Simulation summary

When 1T-tantalum carbosulfide in P-3m1, no. 164 is calculated with GGA-PBEsol, the minimum eigenvalue of the electron-phonon resistivity tensor ρ_e-ph at room temperature is 30.94 micro-ohm cm, the resistivity anisotropy ρ_max/ρ_min is 16.76, the phonon contribution to the electrical resistivity at 77 K (Ziman formula) is 7.16 micro-ohm cm, the temperature coefficient of the phonon-limited resistivity at room temperature is 0.38 % per K, the τ_Drude(300 K) is 7.0 fs and the Drude plasma frequency ω_p from PBEsol is 3.95 eV.

When Fe2Al in I4/mmm is calculated with GGA-PBEsol, the minimum eigenvalue of the electron-phonon resistivity tensor ρ_e-ph at room temperature is 19.85 micro-ohm cm, the average phonon-limited current spin polarization is 50 %, the unsigned mean current spin polarisation with phonon scattering alone is 50 % and the phonon-limited current spin polarization P, maximized over direction is 50 %.

When the magnesium molybdenum nitride MgMo3N4 in R-3m, no. 166 is calculated with GGA-PBEsol, the minimum eigenvalue of the electron-phonon resistivity tensor ρ_e-ph at room temperature is 17.13 micro-ohm cm, the resistivity anisotropy ρ_max/ρ_min is 153.50, the phonon contribution to the electrical resistivity at 77 K (Ziman formula) is 2.46 micro-ohm cm, the temperature coefficient of the phonon-limited resistivity at room temperature is 0.42 % per K, the τ_Drude(300 K) is 7.6 fs and the Drude plasma frequency ω_p from PBEsol is 5.00 eV.

When PtTl2 in I4/mcm is calculated with r²SCAN, the minimum eigenvalue of the electron-phonon resistivity tensor ρ_e-ph at room temperature is 31.60 micro-ohm cm, the resistivity anisotropy ρ_max/ρ_min is 1.63, the electrical resistivity due to phonon scattering at 77 K, calculated with Ziman's formula and the r2SCAN functional is 8.65 micro-ohm cm, the r2SCAN relative temperature coefficient of the electron-phonon resistivity, d(ln ρ)/dT, at room temperature is 0.337 % per K, the Drude mean free time of electrons at room temperature from the r2SCAN functional is 5.4 fs and the intraband plasma energy at the r2SCAN level is 5.00 eV.